DFT results

Within PET-OMat-S+D3(BJ) (machine-learned potential), TiNBr in R-3m (+1.5% biaxial strain in the (0001) plane, other dimensions held) is found to have an elastic strain energy of 4.671 meV/atom and an average of the two in-plane principal stresses (tension taken as positive) of 2.999 GPa.
CaNiSnGe2 in I4mm, tetragonal was studied in DFT (r2SCAN) (remark: doubtful: it includes the strain energy of another functional's geometry), where its formation energy from the elements equals -0.37 eV/atom.
BiSb3S3Te3 in Imm2, orthorhombic was studied in DFT (r2SCAN), where its formation energy from the elements equals 0.05 eV/atom.
MoCuAl2 in P4/mmm, tetragonal ((100)-plane biaxial strain: -1.2%) was studied in DFT (r2SCAN), where its cell parameter along the c axis equals 3.464 Å, its calculated density equals 6.433 g/cm^3, its average nearest-neighbor distance equals 2.621 Å, its shortest Mo–X distance (X in the first shell) equals 2.621 Å, its longest Mo–neighbour distance in the first coordination sphere equals 2.821 Å and its perpendicular strain ε_⊥ along the (100) normal equals 1.482 %.
Mg2PbZnTe4 in Pm, monoclinic (uniaxially strained by +1% along [100]) was studied in DFT (r2SCAN), where its strong optical absorption onset E_onset at 10 μm⁻¹ equals 2.247 eV, its optical reflectivity at a wavelength of 589 nm equals 30.71 %, its index of refraction n for 589 nm light equals 3.458, its extinction coefficient κ (λ = 589 nm) equals 0.297, its index of refraction n for 193 nm light equals 1.513 and its extinction coefficient κ (λ = 193 nm) equals 2.156.
Li2SnF6 (lithium hexafluorostannate) in P321, trigonal was studied in DFT (r2SCAN), where its average volume per atom equals 11.3 A^3/atom.
Within DFT (r2SCAN), Sc2TeN in P4/mmm is found to have a θ_D^el of 438.8 K.
Within DFT (r2SCAN), ordered Sn0.75Ge0.25O2 in C222, orthorhombic is found to have a calculated band-gap energy of 2.16 eV.
In7GaP2As6 in Pmm2, orthorhombic ((001)-plane biaxial strain: +1%) was studied in GAM, where its average volume per atom equals 29.3 A^3/atom.
Within rev-vdW-DF2, PNO2F6 in C2/m, monoclinic ((001)-plane biaxial strain: +2%) is found to have an elastic strain energy of -0.163 meV/atom and an average of the two in-plane principal stresses (tension taken as positive) of 0.644 GPa.
Nb3Cr5 in Im-3m, cubic was studied in DFT (LDA), where its density of states within about 0.2 eV of the Fermi energy equals 0.646 states/eV per atom.
Within WC, Sn3Bi6SbAs2 in C2/m, monoclinic (remark: doubtful: it includes the strain energy of another functional's geometry) is found to have a formation energy from the elements of 0.05 eV/atom.